{"compound": "antiparallel ZrSe2 homobilayer switching from AbC AcB to AbC BaC stacking by interlayer sliding", "system": "stacking written from the bottom layer up, anion sites capitalized", "method": "r²SCAN+rVV10", "remark": "not checked against measurements", "change in the electrostatic potential step (top vacuum minus bottom vacuum) [mV]": -128.4, "switchable out-of-plane polarization P_2D (half the absolute change in dipole per area) [pC/m]": 0.569, "Eb [meV/Å²]": 16.51, "E_barrier for interlayer sliding [meV per unit cell]": 13.07, "interlayer sliding barrier per unit area [meV/Å²]": 1.050, "maximum interfacial shear stress between the sliding layers [MPa]": 241}